* Ni4Sn3Sb (Cm): WC density of electronic states g(E) within roughly 0.2 eV on either side of the Fermi level 0.475 states/eV per atom
* cubic Cs2LiYI6 (No. 225): DFT (LDA) theoretical VBM–CBM gap 2.90 eV
* Ti2BAs (Cmcm), on the lattice of Zr2BAs: DFT-PBEsol density of electronic states g(E) within roughly 0.2 eV on either side of the Fermi level 0.551 states/eV per atom
* monoclinic C4O6 (No. 14): PBEsol0 theoretical VBM–CBM gap 5.61 eV